Calculated properties

compound  space group  system  functional  remark  result
a-InGaO (In:Ga = 2:1)  -  In atom (with a share of the trapped electrons; neighbours O at 2.07, 2.16, 2.33 and 2.63 Å; nearest metal In at 2.94 Å; 2.13 Å from the defect) at interstitial H (charge -1; as a hydroxyl; nearest metals In at 2.1 Å, In at 2.4 Å, In at 2.4 Å, In at 2.7 Å and In at 2.8 Å)  LAK ΔSCF on r2SCAN geometries  not checked against measurements; a learned potential made the glass; the structure isn't a minimum in HSE06; it may ionize in a larger cell; metals trap two of the electrons, and in HSE06 such forms are almost never as stable as charge +1; without the cell's charged background, about 0.2 eV higher per unit of positive charge  ΔBE(In 3d) relative to the In mean in the defect-free film -0.59 eV
aluminum (Al)  Fm$\bar{3}$m, No. 225  pair made of a vacancy and an interstitial H atom  PBEsol + defect scattering theory  -  dρ_0/dc (c → 0) 1.96 μΩ cm per at.%
orthorhombic-phase (100) Hf$_{0.5}$Zr$_{0.5}$O$_{2}$ on top of a-SiO$_{2}$  -  Hf atom (bonded to 6 O at 1.94 to 2.54 Å and 1 H at 2.10 Å; bonded to the added H; 1.3 Å into the orthorhombic Hf0.5Zr0.5O2 from the interface) at an O vacancy with added H (charge -1; 0.3 Å into the amorphous SiO2 from the interface) in a stack  r2SCAN ΔSCF on HSE06 geometries  atoms' shifts narrowly missed their lab check; one small model of the interface; the alloy is an ordered stand-in; atoms move off their sites; the frozen core made Hf's shifts 21% too large in test molecules  ΔE$_{B}$(Hf 4f) relative to the same atom in the defect-free system -0.65 eV
zinc-blende gallium(III) phosphide  -  Ga-site Cr, charge -2, spin 5/2, about Td symmetry, nucleus: P with 3 Ga at 2.31 Å and 1 Cr at 2.40 Å, 2.4 Å from the atom with the most spin, mean of 4 alike  r2SCAN on HSE06 geometries  -  Voronoi spin population of the atom 0.044 electrons
Ga$_{2}$O$_{3}$ in the amorphous state  -  Ga atom (with a share of the trapped electrons; neighbours O at 1.85, 1.90 and 1.93 Å; nearest metal Ga at 2.47 Å; 3.62 Å from the defect) at interstitial H (charge -1; as a hydroxyl; nearest metals Ga at 2.4 Å, Ga at 2.4 Å, Ga at 2.6 Å, Ga at 2.6 Å and Ga at 2.6 Å)  r2SCAN ΔSCF  not checked against measurements; a learned potential made the glass; metals trap two of the electrons; includes a lasting rearrangement of the glass; without the cell's charged background, about 0.2 eV higher per unit of positive charge  ΔBE(Ga 2p) relative to the Ga mean in the defect-free film -0.82 eV
Si$_{3}$H$_{8}$ on the PF$_{3}$-modified Mo$_{3}$Si(110) slab (silicon termination, initial PF$_{3}$ surface density 3.7 per nm²)  -  1.35 nm² cell  rev-vdW-DF2  this method missed its lab check on clean surfaces; the layer rearranges into a higher form than its reference, and a lower one may exist; it may split as it lands  weakening of adsorption relative to the clean surface (positive if weaker) 0.75 eV
a-GaZnO (Ga:Zn = 1:1)  -  O atom (bonded to 2 Ga and 1 Zn at 1.83 to 2.01 Å), defect-free, quenched sample 4  r2SCAN with semicore states  such values missed their lab check; a learned potential made the glass  C_Q(¹⁷O) 3.93 MHz
bare rutile TiO2(110)  -  ordered monolayer of the phosphonic acid C4H11O3P (R-PO(OH)2 → RPO3H* + H*, R = butyl, H* on a surface anion), 2.61 molecules per nm², 1 per cell  r2SCAN+rVV10 on rev-vdW-DF2 geometries  this kind of calculation missed its lab check; sensitive to the slab's thickness; such changes were mostly too negative  surface-dipole contribution to the work function change on coating (vacuum-level step, no band bending) -1.19 eV
reaction Ni(CH2CHCH2)(Cp)* → Ni(CH2CHCH)(Cp)* + H* on Ni-terminated δ-Ni2Si(100) (axes b < a < c) precovered with 7.6 H per nm²  -  1.05 nm² cell  RPBE//rev-vdW-DF2  the barrier may be too high, as the path starts above the reactants' lowest state; the layer rearranges into a higher form than its reference, and a lower one may exist  transition-state level on the energy profile, with the gas-phase reactant as zero 1.37 eV
one N atom on free-standing graphene with a trivacancy  -  -  r2SCAN+rVV10  barely checked against measurements  BE at the most stable site (vs. gas-phase atom, positive if bound) 8.30 eV; deepest-site binding energy relative to ½ N$_{2}$ (negative if favourable) -3.52 eV; energy of the deepest site relative to adsorption on the pristine sheet -7.84 eV
beta-silicon nitride  -  Si-site Ag, charge -2, spin 1/2, about Cs symmetry, nucleus: Si with 4 N at 1.66 to 1.75 Å, 3.13 Å from the atom with the most spin  HSE06  the isotropic part lacks core polarization  ²⁹Si a$_{iso}$ 13.2 MHz; ²⁹Si anisotropic HFCC A$_{aniso}$ (A∥ = A$_{iso}$ + 2A_aniso) -1.35 MHz
a-In–Ga–Zn–O with cation ratio In:Ga:Zn = 2:3:1  -  O atom (bonded to 3 In and 1 Zn; to 3 In without the defect; 3.28 Å from the defect) at interstitial H (charge +1; as a hydroxyl; nearest metals Ga at 2.5 Å, In at 2.6 Å, Zn at 2.7 Å, In at 2.8 Å and Ga at 2.8 Å)  r2SCAN  not checked against measurements; a learned potential made the glass; without the cell's charged background, about 0.2 eV higher per unit of positive charge; with the core hole its sign may differ  O 1s BE shift (initial state only) vs. mean O BE of the defect-free film 0.10 eV; O 1s binding energy shift in the initial-state approximation, relative to the same atom without the defect 0.82 eV
reaction Ru(EtCp)2(g) + Al(C2H5)3(g) → RuAl(s) + 11/6 EtCpH(g) + 7/2 C2H4(g) + 1/6 CH4(g)  -  EtCpH: 1-ethylcyclopentadiene  optB88-vdW//rev-vdW-DF2  this method missed its lab check, putting depositions too far uphill  reaction energy without zero-point or thermal corrections 1.48 eV; free energy change of the reaction at 200 °C, 1 bar of each gas -1.29 eV; free energy change of the reaction at 300 °C, 1 bar of each gas -1.81 eV; free energy change of the reaction at 400 °C, 1 bar of each gas -2.33 eV
reaction HfCpCl3* → HfCpCl2* + Cl* on Si-terminated HfSi(210) (axes b < c < a)  -  -  optB88-vdW//rev-vdW-DF2  the same calculation in rev-vdW-DF2 missed its lab check  E$_{TS}$ − E$_{IS}$, with the adsorbed reactant as initial state 0.41 eV; transition-state level on the energy profile, with the gas-phase reactant as zero -1.99 eV
gaseous ZrF4(py)  -  name: tetrafluoro(pyridine)zirconium  binary-encounter-Bethe (BEB) theory on G0W0 levels//ωB97X-D3(BJ)  not checked against measurements  total ionization cross section at an incident electron energy of 100 eV 20.7 Å²; total ionization cross section at an incident electron energy of 200 eV 17.8 Å²; total ionization cross section at an incident electron energy of 500 eV 11.1 Å²; total ionization cross section at an incident electron energy of 1000 eV 6.92 Å²
Fe/Rh(111) (single adatom)  -  -  RPBE  the same calculation in r2SCAN+rVV10 missed its lab check on barriers  minimum activation energy for surface diffusion by hopping 0.176 eV
a-GaZnO (Ga:Zn = 2:1)  -  O atom (bonded to 2 Ga and 1 Zn; 2.76 Å from the defect) (the lower in coupling of 2 such) at an O vacancy holding one H (charge -1; as H on metal; the missing O was bonded to 2 Ga and 1 Zn; nearest metals Zn at 1.8 Å, Ga at 1.8 Å, Ga at 2.4 Å, Ga at 3.0 Å and Ga at 3.2 Å)  LAK on r2SCAN geometries  such values missed their lab check; a learned potential made the glass; it may ionize in a larger cell; metals trap two of the electrons  C_Q(¹⁷O) 3.79 MHz
Ba/Nb co-substituted Pca2₁ ZrO$_{2}$ (Ba on 6.25% of cation sites, Nb on 12.5% of cation sites)  -  stress-free, one quasi-random Zr26Nb4Ba2O64 cell, single domain, axis 1 the long one and 3 along the polarization as counted from fluorite  HSE06  not checked against measurements  piezoelectric modulus e$_{33}$ -2.39 C/m2; piezoelectric modulus e$_{31}$ -4.04 C/m2; piezoelectric modulus e$_{32}$ -3.09 C/m2; piezoelectric modulus e$_{15}$ -0.52 C/m2; piezoelectric modulus e$_{24}$ 0.36 C/m2
Mg impurity at the bcc Mo Σ9 (221)[1$\bar{1}$0] symmetric tilt GB  -  substituting for Mo, 1.12 solute atoms per nm²  r2SCAN + Landauer transport  this method missed its lab check on pure metals' clean boundaries; may not be converged  excess specific resistance relative to the clean boundary 0.006 fΩ m²; area-normalized resistance 0.899 fΩ m²; average electron reflection coefficient 51.8 %; Landauer–Büttiker conductance per unit area 0.5763 ×10¹⁵ S/m²
a-In–Ga–Zn–O with cation ratio In:Ga:Zn = 1:4:1  -  O atom (bonded to 3 Ga; 3.54 Å from the defect) at an O vacancy (charge 0; the missing O was bonded to 3 Ga; nearest metals Ga at 1.2 Å, Ga at 1.7 Å, Ga at 3.0 Å, Zn at 3.1 Å and Ga at 3.5 Å)  r2SCAN  not checked against measurements; a learned potential made the glass; with the core hole its sign may differ  O 1s BE shift (initial state only) vs. mean O BE of the defect-free film 0.08 eV; O 1s binding energy shift in the initial-state approximation, relative to the same atom without the defect -0.13 eV
GaAs(110) (clean surface)  -  O atom (bonded to H and O) of intact adsorbed H2O2, coverage 0.74 per nm²  PBEsol ΔSCF on r2SCAN+rVV10 geometries  not checked against measurements; at best metastable, as a reacted form is lower; less sure, as electrons probably drifted into a level that the hole pulls down  ΔE$_{B}$(O 1s) relative to gas-phase H$_{2}$O$_{2}$ (O bonded to H and O) -3.44 eV
nickel monoaluminide (NiAl)  Pm$\bar{3}$m, No. 221  bound I–vacancy pair, with the vacancy on the Al site,, I next to 8 Ni and 6 Al  r2SCAN  -  Bader charge on I -0.38 e; V$_{Bader}$(I) 19.8 Å³
rhombohedral BaTiO3  R3m  Si on O's site  DD-RSH-CAM  an unsure finite-size correction  charge-state transition level (4+/6+) referenced to the VBM 3.12 eV; charge-state transition level (4+/6+) under the CBM 2.07 eV
S_N at an interfacial N dangling bond with Ga2Al back-bonds in SiO$_{2}$ on the polar faces of Al$_{0.25}$Ga$_{0.75}$N  -  1.1 Å into the Al0.25Ga0.75N from interface 2, the N face, (000-1), of Al0.25Ga0.75N against SiO2  HSE06  one site in one model  net spin magnetic moment in charge state 0 0.00 Bohr magnetons; d(S–Ga), shortest bond of the S atom, q = 0 2.223 Å; IAO partial charge on S (charge state 0) -0.19 e
gaseous IrF6  -  name: iridium hexafluoride  G0W0@ωB97X-D3(BJ)//ωB97X-D3(BJ)  not checked against measurements  binding energy of occupied level 1 counted down from the HOMO, degenerate levels counted once 13.8 eV; binding energy of occupied level 2 counted down from the HOMO, degenerate levels counted once 15.0 eV; binding energy of occupied level 3 counted down from the HOMO, degenerate levels counted once 15.8 eV; binding energy of occupied level 4 counted down from the HOMO, degenerate levels counted once 16.5 eV; binding energy of occupied level 5 counted down from the HOMO, degenerate levels counted once 17.1 eV; binding energy of occupied level 6 counted down from the HOMO, degenerate levels counted once 17.5 eV
bare ($\bar{1}$11) surface of monoclinic ZrO$_{2}$  -  surface Zr atom (bonded to 6 O, and to Cl of the adsorbate; 1.3 Å below the adsorbate-free surface's top heavy atom; one of 4 alike) beside reacted PCl3 (split into Cl2P (on O and Zr) and Cl (on Zr)), coverage 0.75 per nm²  HSE06 ΔSCF on r2SCAN+rVV10 geometries  its lab check passed, but had no case like this; its calibration, in a metal, may not carry over; other products may be lower; less sure for a transition metal in a compound  E$_{B}$(Zr 3d5/2) (adsorbate-free surface E$_{vac}$ = 0, calibrated to one experimental line) 186.85 eV
isolated Sn adatom at the B-type step (triangular microfacet) on Hf(0001)  -  -  PBEsol  the same calculation in r2SCAN+rVV10 missed its lab check on metal adatoms  E$_{ads}$(step foot) relative to the gas-phase atom (negative = exothermic) -5.098 eV
otherwise clean 2×2 reconstruction of the InP(111)A face  -  reaction H2(g) + Cl* → H* + HCl(g) (exchange with a surface group; the molecule's H atom bonds to the surface group's Cl atom, and the rest of the molecule stays on the surface) at a surface In atom, a neighbouring P bears H, 1.80 nm² cell  rev-vdW-DF2//r2SCAN+rVV10  not checked against measurements; the products lie above the transition state; the saddle covers only part of the step  E$_{a}$ from the start of the path 0.33 eV; E$_{TS}$ relative to separated reactants 0.26 eV; effective energy barrier including the desorption step (largest climb from any state to any later state) 1.35 eV
Sc dissolved interstitially in low-k organosilicate glass (SiCOH) with two CH3 groups for every three Si  -  mean over cells' lowest sites  r2SCAN+rVV10 on r2SCAN geometries  not checked against measurements; the glass is a bond-switching model  charge-state transition level (+/2+) referenced to the VBM 1.93 eV; charge-state transition level (0/+) referenced to the VBM 4.55 eV
a-In–Ga–Zn–O with cation ratio In:Ga:Zn = 1:2:1  -  O atom (bonded to 2 Ga and 1 Zn; 2.74 Å from the defect) at an O vacancy (charge 0; the missing O was bonded to 2 Ga and 1 Zn; nearest metals Ga at 1.6 Å, Ga at 1.9 Å, Zn at 2.6 Å, Ga at 3.0 Å and Ga at 3.1 Å)  r2SCAN  such values missed their lab check; a learned potential made the glass  C_Q(¹⁷O) 5.70 MHz; η (EFG) 0.34
HfZrO4  Cmmm  Mn on Zr's site, with the pure elements as reservoirs  rev-vdW-DF2 with HSE06 band edges  not checked against measurements  formation energy with the Fermi level at midgap 5.82 eV; lowest-formation-energy charge state at midgap -1 e
amorphous Ga-Zn oxide (Ga:Zn = 1:2)  -  Zn atom (bonded to 3 O; 2.12 Å from the defect) at an O vacancy holding one H (charge +1; as H on metal; the missing O was bonded to 4 Zn; nearest metals Zn at 1.7 Å, Zn at 1.9 Å, Zn at 2.1 Å, Zn at 2.4 Å and Zn at 3.4 Å)  r2SCAN  not checked against measurements; a learned potential made the glass; without the cell's charged background, about 0.2 eV higher per unit of positive charge; with the core hole its sign may differ  Zn 1s BE shift (initial state only) vs. mean Zn BE of the defect-free film 1.05 eV; Zn 1s binding energy shift in the initial-state approximation, relative to the same atom without the defect 0.12 eV